transition-state theory on RPBE//r²SCAN+rVV10 predicts that the reaction N-BCl2* + N2H4 → N-BCl(NHNH2)* + HCl (co-reactant's ligand exchange; following N-H* + BCl3 → N-BCl2* + HCl; the grafted B is bonded to one NH of the surface) on beta-Si3N4 (0001) surface, 6.0 NH2/nm² + 6.0 NH/nm² (1.50 nm² cell) (remark: r2SCAN+rVV10 missed its lab check on barriers; the products lie above the transition state) has a log10 of the reaction rate per free site in s⁻¹ from the gas at 1 Torr and 200 °C of -3.4, a log10 of the reaction rate per free site in s⁻¹ from the gas at 1 Torr and 300 °C of -2.7, a log10 of the reaction rate per free site in s⁻¹ from the gas at 1 Torr and 400 °C of -2.3, a lg(k/s⁻¹), adsorbed state → TS, at 100 °C of 4.4, a lg(k/s⁻¹), adsorbed state → TS, at 200 °C of 6.2 and a lg(k/s⁻¹), adsorbed state → TS, at 300 °C of 7.4.
transition-state theory on r²SCAN+rVV10 gives the reaction Si3H8(g) → SiH(SiH3)2* + H* (dissociative adsorption) at the two atoms of one dimer (bare Si and bare Si) on otherwise Cl-covered Si(001)-2×1 (2.36 nm² cell) (remark: this method missed its lab check on barriers) a log10 of the reaction rate per free site (s⁻¹) from the gas phase at 1 Torr and 400 °C of 4.1, a log10 of the reaction rate per free site (s⁻¹) from the gas phase at 1 Torr and 600 °C of 3.3, a log10 of the reaction rate per free site (s⁻¹) from the gas phase at 1 Torr and 800 °C of 2.9, a log10 of the reaction rate per free site (s⁻¹) from the gas phase at 1 Torr and 1000 °C of 2.7, a log10(k_f/s⁻¹) at 400 °C starting from the adsorbed pre-reaction complex of 11.3 and a log10(k_f/s⁻¹) at 600 °C starting from the adsorbed pre-reaction complex of 11.6.
transition-state theory on RPBE//r²SCAN+rVV10 predicts that the reaction O-MoOCl3* + H2S → O-MoOCl2(SH)* + HCl (co-reactant's ligand exchange; following O-H* + MoOCl4 → O-MoOCl3* + HCl; the grafted Mo is bonded to one O of the surface) on α-cristobalite SiO2(101) terminated by 4.9 non-geminal single silanol groups per nm² (1.63 nm² cell) (remark: r2SCAN+rVV10 missed its lab check on barriers; the products lie above the transition state) has a log10 of the reaction rate per free site in s⁻¹ from the gas at 1 Torr and 100 °C of -2.9, a log10 of the reaction rate per free site in s⁻¹ from the gas at 1 Torr and 200 °C of -1.9, a log10 of the reaction rate per free site in s⁻¹ from the gas at 1 Torr and 300 °C of -1.3 and a log10 of the reaction rate per free site in s⁻¹ from the gas at 1 Torr and 400 °C of -0.8.
transition-state theory on r²SCAN+rVV10 predicts that the reaction SiCl3CH3(g) → SiCl2CH3* + Cl* (dissociative adsorption) at two neighbouring top atoms (bare C and bare C) on otherwise H-covered 4H-SiC(000-1) (0.98 nm² cell) (remark: this method missed its lab check on barriers; a spin crossing wasn't calculated) has a log10 of the reaction rate per free site in s⁻¹ from the gas at 1 Torr and 1100 °C of -1.6, a log10 of the reaction rate per free site in s⁻¹ from the gas at 1 Torr and 1350 °C of -1.0, a log10 of the reaction rate per free site in s⁻¹ from the gas at 1 Torr and 1600 °C of -0.6, a lg(k/s⁻¹), adsorbed state → TS, at 1100 °C of 7.8 and a lg(k/s⁻¹), adsorbed state → TS, at 1350 °C of 8.5.
transition-state theory on RPBE//r²SCAN+rVV10 predicts that the etch step (*Ge)(*Si)SiF2 + HF(g) → (*Si)SiF3 + *GeH (HF breaking the Si-Ge back bond; once the site has reacted with 1 F2) on (100)-(2×1) Si0.5Ge0.5 with one F on each dimer atom (at a site where one Si atom starts bonded to F at 1.59, F at 1.59, Si at 2.34, Ge at 2.38 Å, 1.22 nm² cell) (remark: r2SCAN+rVV10 missed its lab check on barriers; one random arrangement of the alloy) has a log10 of the reaction rate per free site (s⁻¹) from the gas at 1 Torr and 25 °C of -19.7, a log10 of the reaction rate per free site (s⁻¹) from the gas at 1 Torr and 250 °C of -10.3 and a log10 of the reaction rate per free site (s⁻¹) from the gas at 1 Torr and 600 °C of -5.2.
transition-state theory on RPBE//r²SCAN+rVV10 predicts that the reaction PH3(g) → PH2* + H* (dissociative adsorption) at the two atoms of one dimer (bare Ge and bare Ge) on clean Ge0.875Sn0.125(001)-2×1, strained to the lattice of Ge (−1.9%) (2.56 nm² cell) (remark: r2SCAN+rVV10 missed its lab check on barriers; one random arrangement of the alloy) has a log10 of the reaction rate per free site in s⁻¹ from the gas at 1 Torr and 300 °C of -2.4, a log10 of the reaction rate per free site in s⁻¹ from the gas at 1 Torr and 400 °C of -1.7, a log10 of the reaction rate per free site in s⁻¹ from the gas at 1 Torr and 500 °C of -1.2, a lg(k/s⁻¹), adsorbed state → TS, at 300 °C of 5.2, a lg(k/s⁻¹), adsorbed state → TS, at 400 °C of 6.3 and a lg(k/s⁻¹), adsorbed state → TS, at 500 °C of 7.1.
transition-state theory on HSE06-D3(BJ)//r²SCAN+rVV10 gives the etch step (*NH)(*O)SiF2 + HF(g) → (*O)SiF3···*NH2 (HF adding across the Si-N back bond; once the site has reacted with 1 HF) on amorphous Si2N2O surface with 1.7 NH2/nm², 3.4 OH/nm² and 3.4 NH/nm² (at the Si that starts bonded to F at 1.58, F at 1.60, O at 1.62 and N at 1.68 Å, 1.18 nm² cell) (remark: r2SCAN+rVV10 missed its lab check on barriers; a higher saddle may lie on the way; its edge-sharing tetrahedra may be unusually reactive; one patch of a glass that a learned potential made; one site of one small amorphous model; the surface is metastable, as it has a lower form) a log10 of the reaction rate per free site in s⁻¹ from the gas phase at 1 Torr and 250 °C of -3.1, a log10 of the reaction rate per free site in s⁻¹ from the gas phase at 1 Torr and 600 °C of -1.1, a log₁₀[k(25 °C)/s⁻¹] for reaction from the adsorbed complex of -8.6, a log₁₀[k(250 °C)/s⁻¹] for reaction from the adsorbed complex of 0.1 and a log₁₀[k(600 °C)/s⁻¹] for reaction from the adsorbed complex of 4.8.
transition-state theory on HSE06-D3(BJ)//r²SCAN+rVV10 gives the reaction SiH3CH3(g) → SiH2CH3* + H* (dissociative adsorption) at the two atoms of one dimer (bare Ge and bare Ge) on clean strained Ge(001)-(2×1), ε_∥ = −3.0% (2.41 nm² cell) (remark: r2SCAN+rVV10 missed its lab check on barriers) a log10 of the reaction rate per free site in s⁻¹ from the gas at 1 Torr and 300 °C of 0.6, a log10 of the reaction rate per free site in s⁻¹ from the gas at 1 Torr and 400 °C of 0.9, a log10 of the reaction rate per free site in s⁻¹ from the gas at 1 Torr and 500 °C of 1.1, a lg(k/s⁻¹), adsorbed state → TS, at 300 °C of 6.2, a lg(k/s⁻¹), adsorbed state → TS, at 400 °C of 7.1 and a lg(k/s⁻¹), adsorbed state → TS, at 500 °C of 7.8.
transition-state theory on ωB97M-V//r²SCAN+rVV10 gives the ligand transfer F* + SiCl4 → Cl* + SiFCl3, which hands Cl to a top Al atom (originally bonded to 5 F) on α-AlF3(01-12) at the pentacoordinated surface site (1.92 nm² cell) (remark: r2SCAN+rVV10 missed its lab check on barriers; the products lie above the transition state) a log10 of the reaction rate per free site (s⁻¹) from the gas at 1 Torr and 150 °C of 4.4, a log10 of the reaction rate per free site (s⁻¹) from the gas at 1 Torr and 250 °C of 3.6, a log10 of the reaction rate per free site (s⁻¹) from the gas at 1 Torr and 350 °C of 3.1, a log10 of the rate coefficient in s⁻¹ for crossing the activation barrier from the adsorbed state, 150 °C of 8.7, a log10 of the rate coefficient in s⁻¹ for crossing the activation barrier from the adsorbed state, 250 °C of 9.3 and a log10 of the rate coefficient in s⁻¹ for crossing the activation barrier from the adsorbed state, 350 °C of 9.7.
transition-state theory on RPBE//r²SCAN+rVV10 predicts that the reaction O-H* + GaMe3 → O-GaMe2* + CH4 (first ligand exchange) on hydroxylated (010) surface of β-Ga2O3 with terminal and bridging OH densities of 5.8 and 5.8 nm⁻², respectively (1.37 nm² cell) (remark: r2SCAN+rVV10 missed its lab check on barriers) has a log10 of the reaction rate per free site in s⁻¹ from the gas at 1 Torr and 100 °C of -13.6, a log10 of the reaction rate per free site in s⁻¹ from the gas at 1 Torr and 200 °C of -10.8, a log10 of the reaction rate per free site in s⁻¹ from the gas at 1 Torr and 300 °C of -9.0 and a log10 of the reaction rate per free site in s⁻¹ from the gas at 1 Torr and 400 °C of -7.7.
transition-state theory on r²SCAN+rVV10 predicts that the reaction N-GaMe2* + H → N-GaMe(CH2)* + H2 (hydrogen abstraction by a radical; following N-H* + GaMe3 → N-GaMe2* + CH4; the grafted Ga is bonded to one N and one NH2 of the surface) on GaN(10-10) fully covered by NH2 on the top Ga sites and H on the top N sites, one per site (0.99 nm² cell) (remark: not checked against measurements) has a log10 of the reaction rate per free site in s⁻¹ from the gas at 1 Torr and 100 °C of 5.0, a log10 of the reaction rate per free site in s⁻¹ from the gas at 1 Torr and 200 °C of 5.0, a log10 of the reaction rate per free site in s⁻¹ from the gas at 1 Torr and 300 °C of 5.0, a log10 of the reaction rate per free site in s⁻¹ from the gas at 1 Torr and 400 °C of 5.0, a lg(k/s⁻¹), adsorbed state → TS, at 100 °C of 10.7 and a lg(k/s⁻¹), adsorbed state → TS, at 200 °C of 11.2.
transition-state theory on ωB97M-V//r²SCAN+rVV10 gives the reaction OH* + EtSH → SEt* + H2O (surface group's replacement) on hydroxylated (001) surface of anatase TiO2, bearing 4.7 terminal OH groups per square nanometre (1.28 nm² cell) (remark: not checked against measurements; the barrier may be largely the molecule's release from another site; the products lie above the transition state) a log10 of the reaction rate per free site in s⁻¹ from the gas at 1 Torr and 100 °C of -3.5, a log10 of the reaction rate per free site in s⁻¹ from the gas at 1 Torr and 200 °C of -2.6, a log10 of the reaction rate per free site in s⁻¹ from the gas at 1 Torr and 300 °C of -1.9, a log10 of the reaction rate per free site in s⁻¹ from the gas at 1 Torr and 400 °C of -1.5, a lg(k/s⁻¹), adsorbed state → TS, at 100 °C of 0.9 and a lg(k/s⁻¹), adsorbed state → TS, at 200 °C of 3.4.
transition-state theory on RPBE//r²SCAN+rVV10 gives the reaction O-Zr(NMe2)3* + H2O → O-Zr(NMe2)2(OH)* + HNMe2 (co-reactant's ligand exchange; following O-H* + Zr(NMe2)4 → O-Zr(NMe2)3* + HNMe2; the grafted Zr is bonded to one O and one OH of the surface) on amorphous InGaZnO4 with 6.9 OH/nm² (1.16 nm² cell) (remark: r2SCAN+rVV10 missed its lab check on barriers; a higher saddle may lie on the way; a lower path may exist; one patch of a glass that a learned potential made) a log10 of the reaction rate per free site in s⁻¹ from the gas at 1 Torr and 200 °C of 1.2, a log10 of the reaction rate per free site in s⁻¹ from the gas at 1 Torr and 300 °C of 1.4, a log10 of the reaction rate per free site in s⁻¹ from the gas at 1 Torr and 400 °C of 1.6, a lg(k/s⁻¹), adsorbed state → TS, at 100 °C of 3.6, a lg(k/s⁻¹), adsorbed state → TS, at 200 °C of 5.6 and a lg(k/s⁻¹), adsorbed state → TS, at 300 °C of 6.9.